First-principles data

Crystal & Symmetry & Case & Theory & Remark & Highest optical phonon frequency at Γ [cm^-1] \\
\hline
Ni2SiGe & Fm-3m & at 8 GPa & MACE-MPA-0 (machine-learned potential) & without LO-TO splitting & 250 \\
Mg2Ge2P3As & C2 & - & PET-MAD-S 1.6 (machine-learned potential) & without LO-TO splitting & 373 \\
NbRh₂Co & Ama2 & - & PET-OMat-S (machine-learned potential) & without LO-TO splitting & 244 \\
LiAg₂PS₄ & I-42m & - & GGA-PBEsol & without LO-TO splitting & 496 \\